Calculated properties

[ωB97M-V/SMD//B3LYP-D4] the aqueous cleavage of the Ge-O bond of Ge(OH)3-OH by water, 3 further explicit waters, in pure water, associative path (remark: this method missed its lab check): ΔE(IM3, adduct) relative to separated reactants = -25.8 kJ mol⁻¹, relative electronic energy of TS4 (Ge–O bond breaking, separated reactants set to zero) = -23.3 kJ mol⁻¹, electronic energy change from the isolated reactants to the product complex = -42.2 kJ mol⁻¹
[ωB97M-V/SMD//B3LYP-D4] aqueous-phase hydrolysis of the Si-O linkage by water in the Si(OSiH₃)(OH)₂-OSiH₃ cluster representing SiO₂, associative reaction in pure water with 4 more waters included explicitly (remark: this method missed its lab check): ΔE(IM3, adduct) relative to separated reactants = -1.9 kJ mol⁻¹, relative electronic energy of TS4 (Si–O bond breaking, separated reactants set to zero) = 4.7 kJ mol⁻¹, electronic energy change from the isolated reactants to the product complex = -37.5 kJ mol⁻¹
[ωB97M-V/SMD//B3LYP-D4] the aqueous cleavage of the Si-O bond of SiF3-OAl(OH)2(H2O) (a cluster model of a silicate of Al) by H3PO4, 3 further explicit waters, etchant at 1 mol/L, associative path (remark: this method missed its lab check; includes the metal's uptake of water; the metal may hold too few waters; forms with a further bridge, which can be much lower, were left out): ΔE(IM3, adduct) relative to separated reactants = -122.6 kJ mol⁻¹, electronic energy of the 4th TS (H is transferred) minus the sum of the electronic energies of the isolated reactants = -79.3 kJ mol⁻¹, relative electronic energy of intermediate 4 (adduct, separated reactants = 0) = -123.4 kJ mol⁻¹, electronic energy of the fifth transition state relative to the separated reactants (Si-O breaks and H transfer) = -72.5 kJ/mol, electronic energy change from the isolated reactants to the product complex = -109.4 kJ mol⁻¹
[ωB97M-V/SMD//B3LYP-D4] In(OH)₂(H₂O)-OSi(OH)₃ + HF₂⁻ reaction in water (In–O bond breaking, In silicate cluster model), microsolvated by 3 extra waters, 1 mol/L etchant, metal binds the entering ligand first (remark: this method missed its lab check; includes the metal's uptake of water; the metal may hold too few waters; forms with a further bridge, which can be much lower, were left out): relative electronic energy of the third intermediate, uncleaved bond and a newly bound group other than H2O on the metal, referenced to the infinitely separated reactants = -130.3 kJ mol⁻¹, relative electronic energy of TS4 (In–O bond breaking, separated reactants set to zero) = -119.9 kJ mol⁻¹, electronic energy change from the isolated reactants to the product complex = -139.5 kJ mol⁻¹